| crystal | symmetry | system | theory | cell volume per atom [Å3/atom] |
|---|---|---|---|---|
| Co2Se5Y2 | P-4m2 | - | r2SCAN+rVV10 | 23.3 |
| Se5V3 | P-1 | - | r2SCAN+rVV10 | 20.0 |
| HfLa2O4 | Pbam | - | r2SCAN meta-GGA | 15.0 |
| MnNbO4 | Cc | - | r2SCAN+U | 11.2 |
| AlLaO6SrTi | F-43m | - | HSE06 hybrid DFT | 11.3 |
| NiO6SiW | P1 | - | r2SCAN+U | 11.8 |
| Al2Si2Zn | P3 | - | r2SCAN meta-GGA | 17.5 |
| Al2O6Se | P21212 | - | HSE06 hybrid DFT | 8.8 |
| KMn3CuAs3 | P4/nmm | - | r2SCAN meta-GGA | 20.6 |
| MgSc4Si2 | C2/m | - | r2SCAN meta-GGA | 21.2 |
| NiAgZnBi2 | P1 | - | r2SCAN+rVV10 | 22.6 |
| LaMn2V | P4/nmm | - | r2SCAN meta-GGA | 19.7 |
| Ta2WO5I6 | C2 | no spin | r2SCAN+D4 | 26.9 |
| CaLa2Se6Zr | P21/c | - | r2SCAN+rVV10 | 27.1 |
| FeNdTe3 | P-1 | - | r2SCAN+rVV10 | 27.8 |
| Ga3Br5 | P4/mmm | - | r2SCAN+rVV10 | 26.8 |